Simulation summary

## Cs₂NaYSb₂ (Ibam, #72), calculated at 300 K
r2SCAN+rVV10 results
median free path (heat carriers): 26 nm
median speed (heat carriers): 1.5 km/s
median lifetime (heat carriers): 15 ps

## L12 Fe₃Ge
r2SCAN results
rms displacement along one axis at 298 K (Fe): 0.070 Å
rms displacement along one axis at 298 K (Ge): 0.068 Å

## MnRhTeO6 (P-31c)
r2SCAN+U results
states at Fermi level with spin-orbit coupling: 0.34 per eV per atom

## LaYV₂O₈ (I4̄m2, #119)
r2SCAN results
isochoric specific heat at 298 K: 0.489 J/(g K)

## Sr₂LaCu₂GaO₇ (Ima2, #46), calculated at 300 K
r2SCAN results
cubic forces at classical thermal displacements percent of harmonic: 19
four phonon percent of heat carrying phonons scattering: 8
tunnelling percent of conductivity: 18

## ordered Fe₃Ge₀.₅Si₀.₅ (P4/mmm, #123)
PBEsol results
plasma energy (carriers by spin, majority): 1.5 eV
states at Fermi level (carriers by spin, majority): 0.083 per eV per atom
electron phonon coupling lambda (carriers by spin, majority): 0.074
transport electron phonon coupling (carriers by spin, majority): 0.076
plasma energy (carriers by spin, minority): 3.2 eV
states at Fermi level (carriers by spin, minority): 0.64 per eV per atom

## CrB-type ThRu
PBEsol + SOC results
resistivity at 300 K: 33.0 μΩ cm

## Ba₂Cu₃P₄ (Ibam, #72)
r2SCAN + SOC results
remark: The undoped crystal's own electrons and holes change the coefficient by 10 μV/K or more up to 10²¹ per cm³ at 300 K, up to 10²¹ at 600 K and up to 10²¹ at 900 K, and the second set's often at heavier doping and lower temperature too. Those values, of which some even have their sign reversed, hang on the overlap, and on giving electrons and holes the same relaxation time. r2SCAN can close a real gap. HSE06 gives these bands no gap
undoped Seebeck coefficient with scattering by density of states (300 K): -17 μV/K
undoped Seebeck coefficient with scattering by density of states (600 K): -22 μV/K
undoped Seebeck coefficient with scattering by density of states (900 K): -26 μV/K

## schiavinatoite (NbBO₄), electrons
r2SCAN + SOC results
Seebeck coefficient at 600 K (doping 1e+18 per cm³): -822 μV/K
Seebeck coefficient at 600 K (doping 1e+19 per cm³): -624 μV/K
Seebeck coefficient at 600 K (doping 1e+20 per cm³): -426 μV/K
Seebeck coefficient at 600 K (doping 1e+21 per cm³): -229 μV/K

## Ba₉Y₂Si₆O₂₄ (R3̄, #148)
r2SCAN results
strongest infrared line: 832 cm-1
strongest infrared line's intensity: 6784 km/mol
total infrared intensity: 29785 km/mol
highest polar longitudinal frequency: 1060 cm-1

## CdP2 (I4122), at 600 K
r2SCAN results
median free path (heat carriers): 42 nm
median speed (heat carriers): 2.4 km/s
median lifetime (heat carriers): 15 ps

## inverse spinel Mg₂SnO₄ (Imma, #74), electrons
r2SCAN + SOC results
Seebeck coefficient at 300 K (doping 1e+18 per cm³): -351 μV/K
Seebeck coefficient at 300 K (doping 1e+19 per cm³): -166 μV/K
Seebeck coefficient at 300 K (doping 1e+20 per cm³): -47 μV/K

## trigonal IrTe₂
r2SCAN+rVV10 results
states at Fermi level with spin-orbit coupling: 0.54 per eV per atom

## Ag2Mg2TeO6 (C2/m)
r2SCAN results
mean on site force constant (Ag): 122 N/m
mean on site force constant (Mg): 173 N/m
mean on site force constant (Te): 751 N/m
mean on site force constant (O): 232 N/m

## MgBeSi₂As₄ (I4̄, #82)
r2SCAN results
elastic constant (C11): 114 GPa
elastic constant (C12): 50.1 GPa
elastic constant (C13): 54.6 GPa
elastic constant (C33): 115 GPa
elastic constant (C44): 56.4 GPa
elastic constant (C66): 52.4 GPa

## Ca₂AlSbO₆ (P2₁/c, #14)
HSE06 results
electronic permittivity: 3.50
refractive index: 1.87
birefringence: 0.009
reflectance below the gap: 0.092
electronic polarisability: 12.0 Å³ per formula unit

## spinel MnO₂
r2SCAN+U results
mean phonon frequency (Mn): 341 cm-1
mean phonon frequency (O): 498 cm-1

## h-MgO (P6₃/mmc, #194), electrons
r2SCAN + SOC results
Seebeck coefficient at 300 K (doping 1e+18 per cm³): -368 μV/K
Seebeck coefficient at 300 K (doping 1e+19 per cm³): -181 μV/K
Seebeck coefficient at 300 K (doping 1e+20 per cm³): -53 μV/K

## AgAuGa₂Te₄ (I4̄, #82), holes
HSE06 + SOC results
Seebeck coefficient at 900 K (doping 1e+18 per cm³): 318 μV/K
Seebeck coefficient at 900 K (doping 1e+19 per cm³): 377 μV/K
Seebeck coefficient at 900 K (doping 1e+20 per cm³): 204 μV/K
Seebeck coefficient at 900 K (doping 1e+21 per cm³): 84 μV/K

## Mn(NO3)2 (Pa-3)
r2SCAN+U results
rms displacement along one axis at 298 K (Mn): 0.139 Å
rms displacement along one axis at 298 K (N): 0.131 Å
rms displacement along one axis at 298 K (O): 0.161 Å

## α-PbO2-type SnO2 (Pbcn)
HSE06 results
electronic permittivity: 4.00
refractive index: 2.00
birefringence: 0.045
reflectance below the gap: 0.111
electronic polarisability: 4.25 Å³ per formula unit
experiment: SnO2 (P42/mnm): refractive index 2 (mean index); SnO2 (cassiterite, P42/mnm): size of the birefringence 0.096 (at 589 nm, mean value, natural mineral); SnO2 (rutile, P42/mnm): electronic permittivity 3.92 (low temperature)

## BiTiRuO₆ (P312, #149)
r2SCAN results
highest phonon frequency: 682 cm-1
mean phonon frequency: 342 cm-1
Debye temperature of the mean phonon frequency: 656 K
widest phonon gap: 27 cm-1
zero point energy: 63.6 meV/atom
isochoric specific heat at 298 K: 0.384 J/(g K)

## RuC₄O₄ (Ibam, #72), holes
r2SCAN + SOC results
Seebeck coefficient at 300 K (doping 1e+18 per cm³): 678 μV/K
Seebeck coefficient at 300 K (doping 1e+19 per cm³): 480 μV/K
Seebeck coefficient at 300 K (doping 1e+20 per cm³): 282 μV/K
Seebeck coefficient at 300 K (doping 1e+21 per cm³): 91 μV/K

## Li₅NCl₂ (R3̄m, #166), calculated at 300 K
r2SCAN results
cubic forces at classical thermal displacements percent of harmonic: 22
four phonon percent of heat carrying phonons scattering: 18
tunnelling percent of conductivity: 19

## Mn₂Ge₃O₈ (C2/m, #12), calculated at 600 K
r2SCAN+U results
cubic forces at classical thermal displacements percent of harmonic: 18
four phonon percent of heat carrying phonons scattering: 8
tunnelling percent of conductivity: 13

## Aurivillius-phase BaBi₂Ta₂O₉ (I4/mmm, #139), holes
HSE06 + SOC results
highest power factor over relaxation time (300 K): 8.0 ×10¹⁰ W/(m K² s)
highest power factor over relaxation time (600 K): 20 ×10¹⁰ W/(m K² s)
highest power factor over relaxation time (900 K): 29 ×10¹⁰ W/(m K² s)

## Ba₉Ge₄O (I4/m, #87)
r2SCAN results
mean longitudinal polar phonon: 16 meV

## ScAs₃O₉ (Cc, #9)
r2SCAN results
static dielectric constant: 7.6

## double perovskite NaGdMgWO₆, calculated at 600 K
r2SCAN results
lattice thermal conductivity (a): 2.3 W/(m K)
lattice thermal conductivity (b): 2.4 W/(m K)
lattice thermal conductivity (c): 2.0 W/(m K)

## LiH₂PO₃ (Pna2₁, #33)
r2SCAN results
formation energy: -1.77 eV per atom

## Na3AsS3 (P213), at 300 K
r2SCAN results
lattice thermal conductivity: 0.64 W/(m K)
isotopically pure lattice thermal conductivity: 0.65 W/(m K)
lattice thermal conductivity in 100 nm grains: 0.60 W/(m K)
lattice thermal diffusivity: 0.37 mm²/s
isochoric heat capacity: 1.74 MJ/(m³ K)
heat capacity weighted anharmonic linewidth percent of frequency: 6.7

## Cu2HgSiTe2S2 (C2), electrons
HSE06 + SOC results
Seebeck coefficient at 900 K (doping 1e+18 per cm³): -480 μV/K
Seebeck coefficient at 900 K (doping 1e+19 per cm³): -299 μV/K
Seebeck coefficient at 900 K (doping 1e+20 per cm³): -163 μV/K